Computed values

At the r2SCAN meta-GGA level, PtGaSi (F-43m, no. 216) shows a unscreened plasma energy of free electrons of 7.27 eV, a lowest plasmon of 17.01 eV, a plasmonic quality −ε1/ε2 at 633 nm of 0.63, a sunlight absorbed by an opaque piece of 34 %, a daylight through a 10 nm film of 43 % and a mean interband ε2 from 800 to 2500 nm of 15.
According to r2SCAN meta-GGA, SrCaPd2 (P4/mmm, no. 123) has a unscreened plasma energy of free electrons of 3.54 eV, a least unscreened plasma energy over polarisations of 3.19 eV, a lowest plasmon of 9.55 eV, a plasmonic quality −ε1/ε2 at 633 nm of 0.97, a sunlight absorbed by an opaque piece of 37 % and a daylight through a 10 nm film of 44 %.
At the r2SCAN meta-GGA level, BaCu2As2 (P4/nmm) shows a unscreened plasma energy of free electrons of 4.35 eV, a least unscreened plasma energy over polarisations of 2.29 eV, a lowest plasmon of 12.91 eV, a sunlight absorbed by an opaque piece of 51 %, a daylight through a 10 nm film of 55 % and a width of hyperbolic range of 0.11 eV.
At the r2SCAN meta-GGA level, Mg2Pt5Ge (Pbam) shows a unscreened plasma energy of free electrons of 2.69 eV, a least unscreened plasma energy over polarisations of 2.54 eV, a lowest plasmon of 19.39 eV, a plasmonic quality −ε1/ε2 at 633 nm of 0.27, a sunlight absorbed by an opaque piece of 36 % and a daylight through a 10 nm film of 15 %.
According to r2SCAN meta-GGA, YNi4As (Cmmm, no. 65) has a unscreened plasma energy of free electrons of 4.52 eV, a least unscreened plasma energy over polarisations of 3.96 eV, a lowest plasmon of 16.44 eV, a plasmonic quality −ε1/ε2 at 633 nm of 0.54, a sunlight absorbed by an opaque piece of 35 % and a daylight through a 10 nm film of 33 %.
According to r2SCAN meta-GGA, Pd8Bi2Sb (Immm, no. 71) has a unscreened plasma energy of free electrons of 4.56 eV, a least unscreened plasma energy over polarisations of 3.80 eV, a lowest plasmon of 12.98 eV, a plasmonic quality −ε1/ε2 at 633 nm of 0.35, a sunlight absorbed by an opaque piece of 37 % and a daylight through a 10 nm film of 26 %.
According to r2SCAN meta-GGA, Pd6Al2B (Fm-3m, no. 225) has a unscreened plasma energy of free electrons of 4.13 eV, a lowest plasmon of 14.75 eV, a plasmonic quality −ε1/ε2 at 633 nm of 0.55, a sunlight absorbed by an opaque piece of 38 %, a daylight through a 10 nm film of 23 % and a mean interband ε2 from 800 to 2500 nm of 33.
At the r2SCAN meta-GGA level, Y2Mg6Zr (P6/mmm, no. 191) shows a unscreened plasma energy of free electrons of 3.90 eV, a least unscreened plasma energy over polarisations of 3.30 eV, a lowest plasmon of 12.24 eV, a plasmonic quality −ε1/ε2 at 633 nm of 0.54, a sunlight absorbed by an opaque piece of 36 % and a daylight through a 10 nm film of 31 %.